| formula | symmetry | system | method | volumetric strain [%] |
|---|---|---|---|---|
| Hf2ZrSSe5 | P3m1, trigonal | at 0.5 GPa | r2SCAN+rVV10 | -1.588 |
| ordered NbGa0.5Al1.5 | R-3m, rhombohedral | at 9 GPa | DFT-r2SCAN | -5.201 |
| GaBAs2 | R3m, rhombohedral | at 5 GPa | DFT-r2SCAN | -4.728 |
| AlGa2As3 | P3m1, trigonal | at 1 GPa | DFT-r2SCAN | -1.284 |
| CaAl2B2O7 | R32 | at 2 GPa | DFT-r2SCAN | -1.786 |
| tetragonal CHN | - | at 3 GPa | HSE06+D3 | -22.36 |
| MoBr6 | P-31m, trigonal | at 1.5 GPa | r2SCAN+D3(BJ) | -6.929 |
| Mo3Nb5 | P4/mmm, tetragonal | at 6 GPa | DFT-r2SCAN | -2.672 |
| ZnBeSeTe | P3m1, trigonal | at 0.5 GPa | DFT-r2SCAN | -0.779 |
| ordered GeS0.2Se0.6Te0.2 | R3m, rhombohedral | at 1.5 GPa | DFT-r2SCAN | -4.503 |
| ZrTe2 | R-3m | at 3 GPa | r2SCAN+D3(BJ) | -8.670 |
| ordered Hg0.25Zn0.75Se0.25Te0.75 | R3m, rhombohedral | at 2 GPa | DFT-r2SCAN | -3.678 |
| 2H-MoTe2 | P63/mmc | at 3 GPa | r2SCAN+rVV10 | -6.310 |
| InBN2 | P-4m2 | at 1.5 GPa | DFT-r2SCAN | -0.665 |
| BSi2As | I-42d | at 1.5 GPa | DFT-HSE06 | -1.251 |
| WMoO6 | R3m | at 2 GPa | DFT-HSE06 | -1.401 |
| HfSiC2 | P63mc, hexagonal | at 7.5 GPa | DFT-r2SCAN | -3.880 |
| ordered NaBeAs0.25P0.75 | I4mm, tetragonal | at 6 GPa | DFT-r2SCAN | -8.760 |
| InGaSe2 | P3m1 | at 0.5 GPa | HSE06+D3 | -2.301 |
| chalcopyrite CuGaSe2 | I-42d | at 1 GPa | DFT-r2SCAN | -1.360 |
| L10 iron platinum | - | at 6 GPa | DFT-r2SCAN | -2.528 |
| ZrHf2SeTe5 | P3m1, trigonal | at 6 GPa | r2SCAN+D3(BJ) | -13.42 |
| Be2SSe | I-42d | at 10 GPa | DFT-r2SCAN | -9.047 |
| AlBAs2 | R3m | at 10 GPa | DFT-r2SCAN | -8.617 |
| Bi2O2Se | I4/mmm | at 5 GPa | DFT-r2SCAN | -5.059 |
| VNa2KO4 | I-42m, tetragonal | at 2.5 GPa | DFT-HSE06 | -5.470 |
| InNi2Ba2 | R-3m, rhombohedral | at 2 GPa | DFT-PBEsol | -9.423 |
| Zn3PdRh2 | P4/mmm, tetragonal | at 4 GPa | DFT-r2SCAN | -2.066 |
| PtNb2 | I4/mcm, tetragonal | at 3 GPa | DFT-r2SCAN | -1.303 |
| ZrGeO4 | I41/a | at 5 GPa | DFT-PBEsol | -2.121 |
| ZnAg3La4 | P4/mmm, tetragonal | at 2 GPa | DFT-r2SCAN | -3.432 |
| Al3In3P2Sb4 | P3m1, trigonal | at 6 GPa | DFT-r2SCAN | -8.482 |